Simulation summary

InGaPSb (P3m1), N substituting for P (next to 1 Ga and 3 In), 1 in 8 by PBE+D3 => calculated HOMO-LUMO energy gap ΔE<sub>HL</sub> 0.000 eV
In<sub>2</sub>GaSb<sub>3</sub> (Imm2) by PET-MAD-S 1.6 (machine-learned potential) (remark: without LO-TO splitting) => highest Γ-point phonon frequency 202 cm^-1